DFT results

## O4OsTl (I41/amd, tetragonal)
r²SCAN results
formation energy: -0.99 eV per atom

## Ca2RhSi (P21/c, monoclinic)
r²SCAN results
formation energy: -0.65 eV per atom

## AgAl2Fe (P4/mmm, tetragonal)
r²SCAN results
formation energy: -0.15 eV per atom

## MnGeS3 (P21)
r2SCAN+rVV10 results
formation energy: -0.66 eV per atom

## As3Cu2SrTa (P42/mnm, tetragonal)
r²SCAN results
formation energy: -0.55 eV per atom

## NiRh2Sb3 (R-3c)
r2SCAN+rVV10 results
formation energy: -0.43 eV per atom

## BiInO3 (Pna21, orthorhombic)
r2SCANh results
formation energy: -1.51 eV per atom

## CrMn3MoSc (P63mc, hexagonal), no spin
r²SCAN results
formation energy: 0.26 eV per atom

## Mg5Se3S2 (C2/m)
r2SCAN+rVV10 results
formation energy: -1.55 eV per atom

## BrOSc (R-3m, rhombohedral)
r2SCAN+D4 results
formation energy: -3.07 eV per atom

## GeSi2Sn (P-1, triclinic), no spin
r²SCAN results
formation energy: 0.05 eV per atom

## As4I2O12Sr3 (R-3, rhombohedral)
r2SCAN+rVV10 results
formation energy: -1.98 eV per atom

## As4GeSn2 (C2/m, monoclinic), no spin
r2SCAN+rVV10 results
formation energy: -0.05 eV per atom

## CuGaSi2 (Cmmm, orthorhombic)
r²SCAN results
formation energy: -0.01 eV per atom

## Al2AsAu5Sr (R3m, rhombohedral)
GGA-PBEsol results
formation energy: -0.49 eV per atom

## Cu3O4Zr (P1, triclinic)
r²SCAN results
formation energy: -1.73 eV per atom

## Co4Fe6GeO16Zn (Cm, monoclinic)
r²SCAN results
formation energy: -1.52 eV per atom

## Cu2Ni2O5 (C2/m, monoclinic)
r2SCAN+U results
formation energy: -0.88 eV per atom

## ClI2Sb (P-1, triclinic)
r2SCAN+rVV10 results
formation energy: -0.57 eV per atom

## CuNi2O5Pt (Cmmm, orthorhombic)
r2SCAN+U results
formation energy: -0.94 eV per atom

## Ru2Ag3As5 (P21/c)
r2SCAN+rVV10 results
formation energy: -0.23 eV per atom

## B4Sb3Zn (P1, triclinic)
r2SCAN+rVV10 results
formation energy: 0.02 eV per atom

## Al3Ir3Mn2 (P4/mmm, tetragonal)
r²SCAN results
formation energy: -0.78 eV per atom

## Ba5O13Tc2Ti2 (Cmcm, orthorhombic)
r²SCAN results
formation energy: -2.92 eV per atom

## CrRu2V (Fm-3m, cubic)
r²SCAN results
formation energy: -0.11 eV per atom

## ZnSn2Sb2 (C2/m)
r2SCAN+rVV10 results
formation energy: -0.03 eV per atom

## CaFe3RuSi4Sr (P4/nmm, tetragonal)
GGA-PBEsol results
formation energy: -0.50 eV per atom

## AgBr (P-421m)
r²SCAN results
formation energy: -0.43 eV per atom
expt.: AgBr (Fm-3m): formation enthalpy -100.37 kJ/mol (298 K)

## Br2CsMn2Sb (Cmcm, orthorhombic)
r²SCAN results
formation energy: -1.01 eV per atom

## Ba7O24Tc8 (Pm-3m, cubic)
r²SCAN results
formation energy: -2.30 eV per atom

## RhW2Zn (P4/nmm, tetragonal)
r²SCAN results
formation energy: -0.19 eV per atom

## Cd3KLiLu3Mn2S13Tl3Zn (P3m1, trigonal)
r²SCAN results
formation energy: -1.32 eV per atom